Q: What does harmonic transition-state theory on rev-vdW-DF2 give for the reaction Mo(CH2CHCH2)Cp(CO)2* → Mo(CH2CHCH)Cp(CO)2* + H* on Mo(110) (remark: this method missed its lab check on barriers; it probably has a faster way to split)?
A: The log10(kf/s⁻¹) at 200 °C is 6.5, the log10(kf/s⁻¹) at 300 °C is 7.8, the log10(kf/s⁻¹) at 400 °C is 8.8, the log10(k_rev/s⁻¹) at 300 °C, per site at unit coverages is -3.0 and the log10 of the probability of reaction per surface impingement from the gas at 300 °C is 0.0.

Q: What does harmonic transition-state theory on rev-vdW-DF2 give for the reaction Rh(cod)* → Rh* + cod* on Rh(111) (cod: 1,5-cyclooctadiene) (remark: this method missed its lab check on barriers; a much lower path may exist; DFT didn't follow the whole path)?
A: The log10(kf/s⁻¹) at 200 °C is -2.6, the log10(kf/s⁻¹) at 300 °C is 0.0, the log10(kf/s⁻¹) at 400 °C is 1.8 and the log10(k_rev/s⁻¹) at 300 °C, per site at unit coverages is 8.2.

Task: estimate the harmonic transition-state theory on optB88-vdW//rev-vdW-DF2 result for the reaction Ru(acac)* + O* → Ru(CH3C(O)CHC(CH2)O)* + OH* on Ru(0001) (acac: acetylacetonate) (remark: the same calculation in rev-vdW-DF2 missed its lab check on barriers).
Answer: 200 °C forward rate constant per site at unit coverages, log10(k/s⁻¹) -1.3, 300 °C forward rate constant per site at unit coverages, log10(k/s⁻¹) 1.0, 400 °C forward rate constant per site at unit coverages, log10(k/s⁻¹) 2.7 and log10(k_rev/s⁻¹) at 300 °C, per site at unit coverages 2.5